Simulation summary

Formula	Space group	System	Method	Remark	Quadrupole coupling eQVzz/h of ⁹¹Zr [MHz]	Field-gradient asymmetry η
m-zirconium dioxide	-	F_O–N_O complex, charge -1, spin 1/2, on the O site with 4 Zr at a mean 2.21 Å and the O site with 3 Zr at a mean 2.09 Å, about C1 symmetry, nucleus: Zr with 7 O at 2.06 to 2.30 Å, 5.7 Å from the atom with the most spin	HSE06	not checked against measurements	-24.2	0.29
HfZrO4	Pc	Au on Hf's site, polar orthorhombic phase, Hf and Zr in alternate (001) planes, charge 0, spin 1/2, about C1 symmetry, nucleus: Zr with 7 O at 2.02 to 2.26 Å, 2.13 Å from the atom with the most spin	HSE06	not checked against measurements	-31.2	0.78